Computed values

According to r2SCAN+rVV10, the cubic NiMnSb(111)/rhombohedral Bi2Se3(0001) interface (remark: this method failed a lab check: work of separation) has a work of interfacial separation of 1.76 J m-2.
At the r2SCAN+rVV10 with HSE06 band edges level, cubic SrTiO3(110) with a L21 Co2FeAl(110) overlayer (remark: this method failed a lab check: a barrier's change between two metals on one substrate) shows an electron barrier height of 0.197 eV and a hole barrier height of 3.14 eV.
According to HSE06 with spin–orbit coupling, the interface of InP0.4375Sb0.5625 with In0.375Ga0.625Sb grown on In0.375Ga0.625Sb(001) has a CBM of In0.375Ga0.625Sb relative to InP0.4375Sb0.5625 of 0.188 eV, a VBM of InP0.4375Sb0.5625 relative to In0.375Ga0.625Sb of -0.279 eV, a calculated energy gap of InP0.4375Sb0.5625 of 0.343 eV and a calculated energy gap of In0.375Ga0.625Sb of 0.252 eV.
At the r2SCAN+rVV10 with HSE06 band edges level, the rhombohedral RbLuSe2(10-11)/tetragonal LaOCl(001) interface, coincidence cell 2 shows a VBM of RbLuSe2 relative to LaOCl of 2.56 eV and a CBM of RbLuSe2 relative to LaOCl of -0.388 eV.
According to r2SCAN+rVV10, Pd(111) on YPO4(100) (zircon structure) (remark: this method failed a lab check: a work of adhesion's change between two substrates) has a work of separation (WoS) of 0.840 J m-2, a Wad (capped at 2γ_metal) of 0.841 J m-2 and a contact angle of 124 deg.
According to r2SCAN+rVV10, the trigonal Ta2C(0001)/orthorhombic Ru2Si(100) interface has a work of interfacial separation of 5.94 J m-2, a minimum interfacial distance of 2.50 Å and a contact potential Vc of 0.567 eV.
According to hybrid DFT (HSE06), pyrochlore Ti2Y2O7 has a calculated VBM–CBM gap of 4.50 eV.
At the r2SCAN+rVV10 level, the interface between Pb(111) and rhombohedral trifluoride-type AlF3(01−12) (remark: this method failed a lab check: a work of adhesion's change between two substrates) shows a work of separation (WoS) of 0.230 J m-2, a Wad (capped at 2γ_metal) of 0.234 J m-2 and a contact angle of 120 deg.
According to r2SCAN+rVV10, Fm-3m Ag(110) on I-42d CdSiAs2(101) (remark: this method failed a lab check: work of separation) has a work of interfacial separation of 1.23 J m-2.
At the DFT (r2SCAN) level, the Cd2SeTe(110)/Tl interface shows an interfacial energy per unit area (γ_int) of 0.229 J m-2.
According to r2SCAN+rVV10 with HSE06 band edges, P63/mmc Hf(10-10) on I4/mmm Ba2HfS4(001) (remark: this method failed a lab check: a barrier's change between two metals on one substrate) has an electron barrier height of -0.827 eV and a hole barrier height of 2.45 eV.
According to r2SCAN+rVV10, the hexagonal MoSe2(0001)/rhombohedral RbTmS2(10-14) interface has a work of interfacial separation of 0.331 J m-2, a minimum interfacial distance of 3.51 Å and an interfacial dipole energy of 0.375 eV.
According to DD-RSH-CAM with spin-orbit coupling, Sc2Ge2O7 [P2_1/c] has a calculated DD-RSH-CAM minimum direct gap minus fundamental gap of 0.00 eV.
At the r2SCAN+rVV10 level, Fm-3m Al(111) on P63/mmc Ti2InN(0001) shows a work of interfacial separation of 3.70 J m-2, a minimum interfacial distance of 2.59 Å and a contact potential Vc of -0.757 eV.
According to r2SCAN+rVV10, the interface between W(110) and fluorite-type BaF2(110) (remark: this method failed a lab check: a work of adhesion's change between two substrates) has a work of separation (WoS) of 0.610 J m-2, a Wad (capped at 2γ_metal) of 0.611 J m-2 and a contact angle of 148 deg.
At the r2SCAN+rVV10 level, the tetragonal Ga2AsP(100) [zincblende (110)]/monoclinic ScAl3N4(010) [wurtzite (11-20)] interface shows a work of interfacial separation of 1.28 J m-2, a minimum interfacial distance of 1.78 Å and an interfacial dipole energy of 1.39 eV.
At the r2SCAN+rVV10 level, the tetragonal AgInSe2(110)/cubic BaSnO3(110) interface shows a work of interfacial separation of 1.28 J m-2, a minimum interfacial distance of 2.18 Å and an interfacial dipole energy of 0.631 eV.
According to r2SCAN+rVV10, Pm-3m AuZn(100) on P63/mmc AuSn(10-11) has a work of interfacial separation of 2.29 J m-2, a minimum interfacial distance of 2.60 Å and a contact potential Vc of -0.365 eV.
At the r2SCAN+rVV10 level, Pm-3m ZrRu(100) on Fd-3m Bi2Ru2O7(100) shows a work of interfacial separation of 4.87 J m-2 and a minimum interfacial distance of 1.97 Å.
At the DFT (r2SCAN) level, the GaP(001)/Pd interface shows an interfacial energy per unit area (γ_int) of -1.49 J m-2.
According to r2SCAN+rVV10, the ZrSi2-type HfGe2(021)/rhombohedral NaTmS2(10-14) interface (remark: this method failed a lab check: work of separation) has a work of interfacial separation of 0.544 J m-2.
At the r2SCAN+rVV10 level, the bcc K(110)/hexagonal TaB2(10-11) interface shows a work of interfacial separation of 1.01 J m-2, a minimum interfacial distance of 2.93 Å and a contact potential Vc of -2.07 eV.
At the r2SCAN+rVV10 level, Fm-3m Cu(111) on Fm-3m Li2Se(111) shows a minimum interfacial distance of 2.41 Å and an interfacial dipole energy of 2.37 eV.
According to r2SCAN+rVV10 with HSE06 band edges, Pbca HfO2(010) on P-31m CaSb2O6(10-12) has a VBM of HfO2 relative to CaSb2O6 of -0.410 eV and a CBM of HfO2 relative to CaSb2O6 of 0.796 eV.